Within DFT-r2SCAN, a Ga atom (bonded to 5 O; 3.40 Å from the defect) at an O vacancy holding one H (charge -1; as H on metal; the missing O was bonded to 1 Ga and 2 Zn; nearest metals Zn at 1.8 Å, Zn at 2.5 Å, Ga at 2.7 Å, Zn at 3.4 Å and Ga at 3.8 Å) in amorphous InGaZnO$_{4}$ with a low mass density of 5.53 g cm⁻³ (remark: such values missed their lab check; a learned potential made the glass; metals trap two of the electrons, and in HSE06 such forms are almost never as stable as charge +1) is found to have a nuclear quadrupole coupling constant C_Q of ⁷¹Ga of -14.8 MHz and a η$_{Q}$ of 0.78.